DFT results

Formula  Space group  Case  Theory  Remark  Result
hydroxylated hexagonal La₂O₃(0001) surface at a coverage of 10.0 OH nm⁻²  -  surface O atom (bonded to 2 H and 2 La; donating an H bond to Cl, donating an H bond to O; 0.2 Å above the adsorbate-free surface's top heavy atom) beside intact adsorbed MoO2Cl2, adsorption density 0.83 nm⁻²  PBEsol ΔSCF on r²SCAN+rVV10 geometries  its lab check passed, but had no case like this; one of several forms of this termination; the surface is metastable, as it has a lower form; partly dissociated, with a bond stretched by over 18%; a bond of the surface opens; a little less sure, as it converged slowly  core-level O 1s binding energy (from the vacuum level of the adsorbate-free surface, calibrated to one measured line) 535.99 eV
amorphous multicomponent oxide with In, Ga and Zn cations in a mole ratio of 1:3:6  -  Zn atom (bonded to 3 O; to 4 O without the defect; 2.76 Å from the defect) at an O vacancy (charge +2; the missing O was bonded to 4 Zn; nearest metals Zn at 2.1 Å, Zn at 2.6 Å, Zn at 2.8 Å, Zn at 2.9 Å and Ga at 3.5 Å)  DFT (r2SCAN)  not checked against measurements; a learned potential made the glass; without the cell's charged background, about 0.2 eV higher per unit of positive charge; with the core hole its sign may differ  initial-state Zn 1s binding-energy shift (relative to its element's mean in the defect-free film) 0.97 eV; initial-state Zn 1s binding-energy shift (relative to the same atom without the defect) 0.92 eV
amorphous indium gallium oxide with an atomic In:Ga ratio of 2:1  -  O atom (bonded to 3 In and 1 Ga; 3.21 Å from the defect) at interstitial H (charge +1; as a hydroxyl; nearest metals In at 2.5 Å, In at 2.6 Å, In at 2.8 Å, Ga at 2.8 Å and In at 3.1 Å)  DFT (r2SCAN)  such values missed their lab check; a learned potential made the glass  quadrupole coupling C_Q of ¹⁷O 1.96 MHz; field-gradient asymmetry η 0.60
diamond cubic Si  Fd-3m  Se on Si's site next to interstitial Cl, in its lowest form at each charge  hybrid DFT (HSE06)  -  change in formation energy at a hydrostatic volume change of -1.5% (charge 0) 194 meV; change in formation energy at a hydrostatic volume change of +1.5% (charge 0) -192 meV; change in formation energy at -1% strain under uniaxial stress along [110] in the most favourable orientation (charge 0) -30 meV
a shorted capacitor of polar (Pca21) ZrO2 (111) between Ru(0001) electrodes  -  6 cation planes thick, hcp Ru strained to fit the film, abrupt single-domain model, polarization counted from cubic fluorite, with 1/2 O removed and 1/2 F added for each outermost cation at its top interface, polarized away from the top interface  RPBE on r²SCAN+rVV10 geometries  the same calculation in HSE06 missed its lab check  electron barrier (interface that the polarization points away from) 1.23 eV; electron barrier (interface that the polarization points toward) 1.65 eV; hole barrier (interface that the polarization points away from) 2.68 eV; hole barrier (interface that the polarization points toward) 2.26 eV
α-quartz SiO₂  -  interstitial Na atom complexed with a C dopant on a Si site, ground-state configuration in each charge state  DD-r²SCAN  not checked against measurements  relaxation volume (charge +1, Fermi level at the valence band top) -22.2 Å³; relaxation volume (charge +1, Fermi level at the conduction band bottom) -1.5 Å³; slope of the formation energy with tensile biaxial strain in the (001) plane (charge +1, Fermi level at the valence band top) 63 meV/%; slope of the formation energy with tensile strain under uniaxial stress along [100] (charge +1, Fermi level at the valence band top, minimum over orientations) -9 meV/%; slope of the formation energy with tensile strain under uniaxial stress along [100] (charge +1, Fermi level at the valence band top, maximum over orientations) 76 meV/%
amorphous In-Ga-Zn oxide (In:Ga:Zn = 2:3:1)  -  In atom (bonded to 5 O at 2.01 to 2.58 Å), defect-free, quenched sample 8  DFT (r2SCAN)  such values missed their lab check, which had only other elements; a learned potential made the glass  quadrupole coupling C_Q of ¹¹⁵In -288 MHz; field-gradient asymmetry η 0.52
amorphous indium zinc oxide with an atomic In:Zn ratio of 1:5  -  O atom (bonded to 4 Zn; to 5 Zn without the defect; 3.51 Å from the defect) at interstitial H (charge +1; as a hydroxyl; nearest metals Zn at 2.4 Å, Zn at 2.6 Å, Zn at 2.6 Å, Zn at 2.8 Å and Zn at 2.9 Å)  LAK on r²SCAN geometries  such values missed their lab check; a learned potential made the glass; includes a lasting rearrangement of the glass  quadrupole coupling C_Q of ¹⁷O -1.81 MHz
HfO₂(001) (monoclinic, hydroxylated, bridging OH at 7.6 nm⁻²)  -  surface Hf atom (bonded to 6 O and H; 1.1 Å below the adsorbate-free surface's top heavy atom) beside reacted B2H6 (rearranged), adsorption density 0.95 nm⁻²  PBEsol ΔSCF on r²SCAN+rVV10 geometries  its lab check passed, but had no case like this; other products may be lower; less sure for a transition metal in a compound  core-level Hf 4f7/2 binding-energy shift (relative to the substrate's own line) 0.25 eV
gas-phase abstraction Ti(CH3CH(CH3)O)4 + H → Ti(CH3CH(CH2)O)(CH3CH(CH3)O)3 + H2  -  -  ωB97X-D3(BJ)  -  C-H distance (reacting bond in the first reactant) 1.10 Å; C-H Mayer bond order (reacting bond in the first reactant) 0.96; Hirshfeld charge on the Ti in the first reactant 0.60 e; Hirshfeld charge on the C at the reaction site in the first reactant -0.12 e
fluorinated w-ZnO(101̄0) (11.9 F/nm²)  -  ligand transfer F* + BI3 → I* + BFI2, which hands I to a top Zn atom (originally bonded to 4 F and 1 O), 1.34 nm² surface cell  r²SCAN+rVV10  the surface is metastable, as it has a lower form  I-Zn distance at the transition state (a bond that the reaction forms) 3.23 Å; B-F distance at the transition state (a bond that the reaction forms) 1.33 Å; B-I distance at the transition state (a bond that the reaction breaks) 2.73 Å; lower bound on the transition state's imaginary frequency 82 cm-1
SiH₂Cl₂* → SiHCl₂* + H* on O-precovered, Si-terminated tetragonal WSi₂(112) (12.9 O/nm²)  -  surface cell area 1.24 nm²  r²SCAN+rVV10//rev-vdW-DF2  not checked against measurements; the surface itself rearranges; may include a further rebuilding of the surface  reaction energy (each species adsorbed separately) -0.42 eV
Ag at the Σ3 (112)[1-10] symmetric tilt grain boundary in fcc Rh  -  one solute atom per 0.71 nm²  DFT-PBEsol  only its sign in r2SCAN was checked against measurements  Rice-Wang change in the work of separation per solute atom (negative if embrittling) (solute at its most stable site on either fracture surface) -1.12 eV
polar orthorhombic (Pca21) HfO2 with Ca on 3.12% of the cation sites and Ta on 6.25% of the cation sites  -  stress-free, one quasi-random Hf29Ta2CaO64 cell  DFT (LDA)  not checked against measurements  Hill bulk modulus 233 GPa; Hill shear modulus 118 GPa
Ga monomer on bare AlN(101̄0)  -  -  transition-state theory on PBEsol with r²SCAN+rVV10's prefactor  the same calculation in r2SCAN+rVV10 missed its lab check on barriers  rate per path of hopping in the easiest direction (25 °C) 2.9e+10 s⁻¹; rate per path of hopping in the easiest direction (100 °C) 6.9e+10 s⁻¹
Cp adsorbed on Si-terminated PtSi(011) (axes b < a < c) precovered with 15.8 Si per nm²  -  1.58 nm² cell  RPBE//rev-vdW-DF2  the same calculation in rev-vdW-DF2 missed its lab check on clean surfaces; the search may have missed a lower arrangement of the layer  formation energy (against CH4(g) and H2(g)) 6.25 eV; change in adsorption energy from the clean surface (positive if weaker) 0.05 eV